According to r2SCAN, an O atom (bonded to 2 In and 1 Ga; 2.92 Å from the defect) at an O vacancy holding one H (charge -1; as H on metal; the missing O was bonded to 2 Ga and 1 Zn; nearest metals Zn at 1.5 Å, Ga at 1.7 Å, Ga at 2.1 Å, In at 3.3 Å and In at 3.8 Å) in low-density amorphous InGaZnO4 (5.24 g/cm³) (remark: not checked against measurements; a learned potential made the glass; metals trap two of the electrons, and in HSE06 such forms are almost never as stable as charge +1; without the cell's charged background, about 0.2 eV higher per unit of positive charge; with the core hole its sign may differ) has an initial-state O 1s core-level shift (CLS) from the mean O binding energy in the defect-free film of -0.18 eV and a ΔE_B(O 1s, initial state) with respect to the same site in the defect-free cell of -0.17 eV.